Calculated properties

| crystal | symmetry | case | method | remark | result |
|---|---|---|---|---|---|
| isolated neutral Ne–Cs diatomic system | - | lowest electronic state found, relative to the separate atoms | scalar-relativistic LDA | not checked against measurements | interaction energy ΔE_int at 0.6 Å 614.9 eV; interaction energy ΔE_int at 0.7 Å 382.9 eV; interaction energy ΔE_int at 0.8 Å 237.4 eV; interaction energy ΔE_int at 0.9 Å 146.9 eV; interaction energy ΔE_int at 1 Å 92.79 eV; interaction energy ΔE_int at 1.1 Å 60.50 eV |
| gas-phase bond fission of PF2 yielding PF + F | - | - | CCSD(T)//ωB97X-D3(BJ) | not checked against measurements | bond dissociation energy at 0 K 5.07 eV |
| CF3CCHC(CF2)O(ads) on Al-terminated CuAl2(001), θ phase | - | - | rev-vdW-DF2 | - | shortest O–Al bond length between adsorbate and surface 2.06 Å; shortest C–Al bond length between adsorbate and surface 2.04 Å; shortest F–Al bond length between adsorbate and surface 2.14 Å; length of the O–C bond in the adsorbed state 1.33 Å; d_max(C-C) within the adsorbate 1.53 Å; max. C-F bond length (adsorbate) 1.49 Å |
| 3C-SiC | - | B_Si center, charge -1, no free-carrier scattering, 1e20 defects/cm³, 300 K, relaxation-time approximation | PBEsol (partly with r2SCAN force constants) + T-matrix and Boltzmann transport | the same calculation in r2SCAN missed its lab check on dopants that give free carriers; the defect's scattering is probably a little low | phonon frequency at 50% thermal conductivity accumulation 4.6 THz; phonon mean free path at 50% cumulative thermal conductivity 750 nm |
| Al(111) (clean surface) | - | C atom (bonded to 2 C and O, and to Al of the surface) of intact adsorbed acetylacetone (enol), coverage 0.91 per nm² | RPBE ΔSCF on r2SCAN+rVV10 geometries | not checked against measurements | core-level C 1s binding-energy shift (relative to C bonded to O and 2 C in gaseous Hacac, 1.31, 1.38 and 1.49 Å from its heavy neighbours, after adding the adsorbate-free surface's work function) -3.22 eV |
| α-quartz SiO2 | - | (F_i–B_Si) defect complex, in its lowest form at each charge | r2SCAN | the supercell may bias an open shell's anisotropy; not checked against measurements | lowest principal value of the elastic dipole tensor for q = -1, E_F = E_VBM (positive = expansive) -1.8 eV; intermediate principal value of the elastic dipole tensor (positive = expansive) for charge state -1, Fermi level at the VBM 2.0 eV; P_1 in the -1 charge state for E_F = E_v (elastic dipole principal values ordered P_1 ≥ P_2 ≥ P_3, positive for dilatation of the crystal) 4.2 eV |
| amorphous InGaZnO4 quenched at 3 K/ps | - | O atom (bonded to 2 In, 1 Ga and 1 Zn; 3.26 Å from the defect) at an O vacancy holding one H (charge -1; as H on metal; the missing O was bonded to 1 Ga and 2 Zn; nearest metals Ga at 1.8 Å, Zn at 2.0 Å, Zn at 2.7 Å, Ga at 3.0 Å and Ga at 3.3 Å) | LAK on r2SCAN geometries | such values missed their lab check; a learned potential made the glass; metals trap two of the electrons, and in HSE06 such forms are almost never as stable as charge +1; includes a lasting rearrangement of the glass | electric quadrupole coupling constant C_Q of the O-17 nucleus 2.28 MHz |
| asymmetric 33.6° grain boundary (-2 -13 5)/(-3 -3 2) (Σ33) in L12 Al3Sc | - | - | RPBE | not checked against measurements; a lower structure may exist | specific grain boundary energy 1.02 J m-2 |
| amorphous In-Ga mixed oxide with a molar In-to-Ga ratio of 1:1 | - | O atom (bonded to 1 In and 2 Ga; 3.95 Å from the defect) at an O vacancy holding two H (charge +2; as one H on metal and a hydroxyl; the missing O was bonded to 1 In and 2 Ga; nearest metals Ga at 1.8 Å, Ga at 1.9 Å, In at 2.4 Å, Ga at 3.4 Å and In at 3.8 Å) | HSE06 on r2SCAN geometries | such values missed their lab check; a learned potential made the glass | electric quadrupole coupling constant C_Q of the O-17 nucleus 6.37 MHz |
| Mo(NH3)Cl2 adsorbed on Mo/N-terminated β-Mo2N(001) | - | - | rev-vdW-DF2 | - | net adsorbate charge (Bader partitioning of the electron density) -0.42 e; work-function difference between the surface with and without the adsorbate, one adsorbate per 1.08 nm² -0.82 eV; highest adsorbate normal-mode frequency (harmonic approximation) 3456 1/cm |
| the gas-phase reaction Si(NMe2)3(NiPr2) → Si(NHiPr)(NMe2)3 + propene | - | - | CCSD(T)//PBE0-D3(BJ) | not checked against measurements | ΔH_298K for the reaction 47.4 kJ mol⁻¹ |
| vacuum-separated HfO2 (-111) slab containing 6 cation layers and constructed from the monoclinic structure (space group P21/c) | - | bare, doped with 2 Lu for Hf and 1 O vacancy per 44 Å² cell, dopants in the second cation layer | PBEsol on r2SCAN+rVV10 geometries | not checked against measurements | solution energy (taking up bixbyite Lu2O3 and giving off monoclinic HfO2) 0.536 eV per Lu; doping-induced change in the vacuum level difference (dopant-side surface minus opposite surface) -0.17 eV |
| gas-phase dissociation AlMe2(OSiMe3) → AlMe(OSiMe3) + CH3 | - | - | PBE0-D3(BJ)//ωB97X-D3(BJ) | not checked against measurements | bond dissociation energy at 0 K 3.39 eV |
| the gas-phase dissociation ZrCp2Cl2⁻ → ZrCpCl2 + Cp⁻ | - | - | ωB97M-V//ωB97X-D3(BJ) | not checked against measurements | reaction energy for dissociation at 0 K 2.94 eV |
| TiSi2 | Fddd | randomly placed Si atoms on Ti sites, 2.9 per 100 lattice sites, or 9% of the Ti sites | LDA on PBEsol geometries | - | density of states at the Fermi level 0.40 states/(eV atom) |
| amorphous Al2O3 with 7.2 OH per nm² | - | reaction [C5H9O2]* + MoCl5 → Cl* + [C5H9O2]MoCl4* at a full inhibitor layer of pivalic acid (bound by tBuCOOH + OH* → C5H9O2* + H2O; 3.6 per nm²), 1.11 nm² cell, gas at 10 Pa | transition-state theory on rev-vdW-DF2//r2SCAN+rVV10 | not checked against measurements; from a constrained structure, not a true saddle; one patch of a glass that a learned potential made; the slab has a lower form; with estimated vibrations | Arrhenius activation energy E_a with the adsorbed state as initial state, T = 400 °C 3.64 eV; log k (base 10, k in s⁻¹) for the surface reaction from the adsorbed state at 400 °C -16.9; log10 of the reaction probability at 400 °C -31.8 |
| Mg adatom defect in free-standing monolayer h-BN | - | - | HSE06 | - | charge state with the lowest formation energy at midgap E_F 0.00 e; most positive stable charge state 1 e; most negative thermodynamically stable charge 0.00 e |
| gaseous VH3 | - | name: vanadium trihydride | B2GP-PLYP-D3(BJ)//ωB97X-D3(BJ) | not checked against measurements | vertical IP 9.76 eV; adiabatic ionization energy (rearranged cation) 6.71 eV; electron affinity (vertical) 1.00 eV; adiabatic electron affinity (EA_a) 1.43 eV; VDE of the anion 1.69 eV |
| gaseous RuHF2⁻ | - | triplet, anion of: difluorohydridoruthenium | ωB97M-V//ωB97X-D3(BJ) | the singlet is spin-contaminated, so the true gap is probably about twice this | electronic energy of the singlet state with respect to the triplet state 0.34 eV |
| cubic diamond (C) | - | (V_C–As_C) defect complex, charge +1, spin 1, about D3d symmetry, nucleus: C with 4 C at 1.54 to 1.56 Å, 1.54 Å from the atom with the most spin, mean of 6 alike | PBEsol on HSE06 geometries | - | isotropic ¹³C hyperfine coupling constant -2.40 MHz; anisotropic ¹³C HFC A_aniso (A∥ = A_iso + 2A_aniso) 0.52 MHz; integrated spin magnetization in the atom's Voronoi volume 0.005 electrons |
| monoclinic ZrO2 | P2_1/c, no. 14 | H_i center, charge 0, spin 1/2, about C1 symmetry, nucleus: O with 4 Zr at 2.15 to 2.29 Å, 2.15 Å from the atom with the most spin | PBEsol on HSE06 geometries | this charge is never the stable one; the sign means little, as η is near 1 | ¹⁷O quadrupolar coupling constant C_Q 0.29 MHz |
| wurtzite AlN | P63mc | B on Al's site, charge +1, spin 1/2, about Cs symmetry, nucleus: Al with 4 N at 1.86 to 1.88 Å, 1.88 Å from the atom with the most spin, mean of 2 alike | DD-PBE0 on HSE06 geometries | - | integrated spin magnetization in the atom's Voronoi volume 0.000 electrons |
| diamond cubic Si | Fd-3m | Se on Si's site, net spin 1 μB at charge +1 and 0 μB at charge 0 | HISS | such barriers missed their lab check, and real ones can be far lower | Marcus barrier for conduction-band electron capture by the +1 charge state 0.59 eV |
| elementary step RuOF2* + * → RuOF* + F* on Ru(0001) | - | - | optB88-vdW//rev-vdW-DF2 | the same calculation in rev-vdW-DF2 missed its lab check | forward activation barrier from the adsorbed reactant 0.21 eV; transition-state energy referenced to the vapour-phase reactant -3.99 eV |
| Hf1 O4 Zr1 | Pc, no. 7 | (Ga_Hf–F_O) defect complex, polar orthorhombic phase, Hf and Zr in alternate (001) planes, charge 0, on the O site with 2 Hf at 2.04 to 2.13 Å and 1 Zr at 2.17 Å | r2SCAN | such values missed their lab check | O 1s binding energy shift from the defect-free crystal in the initial-state approximation, for one atom 3.2 Å from the defect centre (lower value of 2 site types at this distance) -0.41 eV; initial-state ΔE_B(O 1s) w.r.t. perfect crystal (one atom at r = 3.2 Å from defect center, higher-valued of 2 site types at this r) 0.05 eV; O 1s binding energy shift from the defect-free crystal in the initial-state approximation, for one atom 3.3 Å from the defect centre (lower value of 2 site types at this distance) 0.02 eV; initial-state ΔE_B(O 1s) w.r.t. perfect crystal (one atom at r = 3.3 Å from defect center, higher-valued of 2 site types at this r) 0.11 eV; initial-state O 1s BE shift vs. pristine bulk (one atom, 3.7 Å from defect center) 0.06 eV; initial-state O 1s BE shift vs. pristine bulk (one atom, 3.9 Å from defect center) 0.00 eV |
| wurtzite ZnO | - | Hg_Zn center, charge 0, atom: Zn with 4 O at 1.97 to 1.99 Å, 5.2 Å from the defect | PBEsol ΔSCF on r2SCAN geometries | such values missed their lab check, which had only other elements | binding-energy shift of the Zn 2p photoemission peak from its position in the defect-free material 0.04 eV |
| fcc Rh bicrystal boundary of asymmetric tilt type, 38.2° about [111], plane pair (0 1 -1)/(-5 8 -3) | - | - | r2SCAN + Landauer transport | this method missed its lab check; a form of nearly equal energy has another resistance | specific resistance 0.494 fΩ m²; average electron reflection coefficient, incident from the (0 1 -1) grain 53.6 %; average electron reflection coefficient, incident from the (-5 8 -3) grain 53.2 %; Landauer conductance divided by cross-sectional area 1.081 ×10¹⁵ S/m² |
| Al1 Mo3 | Pm-3n, no. 223 | Al_i center, in an open site, not as a dumbbell, lowest such form found | PBEsol + dilute-defect thermodynamics | not checked against measurements | Arrhenius formation energy at 300 °C at exact stoichiometry 7.19 eV; apparent activation energy of defect formation at 300 °C for a 0.2 at.% Al excess 6.17 eV; apparent activation energy of defect formation at 300 °C for a 0.2 at.% Mo excess 8.20 eV |
| Ge(001)-(2×1):Cl | - | reaction H2(g) + Cl* → H* + HCl(g) (exchange with a surface group; the two bonds swap partners) at a surface Sn atom next to Ge, 2.56 nm² cell | transition-state theory on r2SCAN+rVV10 | not checked against measurements | log10(rate/s⁻¹) per free site from the gas at 1 Torr, 300 °C -10.0; log10(rate/s⁻¹) per free site from the gas at 1 Torr, 400 °C -7.9; log10(rate/s⁻¹) per free site from the gas at 1 Torr, 500 °C -6.3 |
| amorphous In-Ga-Zn-O (In:Ga:Zn = 2:2:1) | - | O atom (bonded to 1 In, 1 Ga and 1 Zn; 3.11 Å from the defect) at interstitial H (charge -1; as H on metal; nearest metals In at 1.7 Å, Ga at 2.5 Å, Ga at 2.6 Å, Zn at 3.2 Å and Ga at 3.3 Å) | LAK on r2SCAN geometries | such values missed their lab check; a learned potential made the glass; usually not the lowest form at this charge; includes a lasting rearrangement of the glass | electric quadrupole coupling constant C_Q of the O-17 nucleus 4.07 MHz |
| AlMe2(OiPr) adsorbed on hydroxylated bixbyite Y2O3(111), with 3.1 bridging OH per nm² | - | coverage 0.52 per nm², intact | r2SCAN+rVV10 | not checked against measurements; counts from the monomer, though the vapour can be largely dimers | adsorption energy (negative if bound) -3.59 eV |
| Li1 Pd2 Sn1 | Fm-3m, no. 225 | (110) top surface, current in that plane and perpendicular to [1-10], single crystal with fully diffuse surfaces | r2SCAN + a Boltzmann size-effect model | not checked against measurements; its bulk resistivity comes from a calculation that missed its lab check; the phonons aren't converged; the lattice has imaginary phonons at 295 K in one or more functionals | resistivity of a 5 nm wide square wire at 295 K 28.1 μΩ·cm; resistivity of a 10 nm wide square wire at 295 K 19.0 μΩ·cm; resistivity of a 20 nm wide square wire at 295 K 14.1 μΩ·cm |